DFT results

TiZr<sub>3</sub>S<sub>4</sub>Se<sub>4</sub> (space group P3m1) (+1% uniaxial strain along [1-100]) was studied in MACE-MPA-0+D3(BJ) (machine-learned potential), where its energy relative to the unstrained cell equals 0.836 meV/atom and its uniaxial stress, positive in tension equals 1.170 GPa.
GaBP<sub>2</sub> (space group P3m1) (+1.6% biaxial strain in the (11-20) plane) was studied in PBEsol, where its energy relative to the unstrained cell equals 7.017 meV/atom and its mean in-plane stress, positive in tension equals 4.326 GPa.